Computed values

- Cs2Mg2RhSb3O12 (P-1, triclinic): a learned potential, on slabs that it relaxed and DFT didn't mean surface energy of the equilibrium shape, from slabs that a learned potential relaxed and DFT didn't 0.85 J/m², share of the equilibrium shape on its main form of face, from slabs that a learned potential relaxed and DFT didn't 24 %, flatness of the equilibrium shape, from slabs that a learned potential relaxed and DFT didn't 1.01, elongation of the equilibrium shape, from slabs that a learned potential relaxed and DFT didn't 2.01, sphericity of the equilibrium shape, from slabs that a learned potential relaxed and DFT didn't 0.88
- BaSiP2 (C2/c): r2SCAN meta-GGA density 3.80 g/cm³, energy above competing phases -16 meV/atom, cohesive energy 4.25 eV/atom
- K3La(O2)3 (P213): HSEsol formation energy -1.53 eV per atom
- Gd2V2O2Se3 (C2/m, monoclinic): HSE06 hybrid DFT theoretical band gap 2.45 eV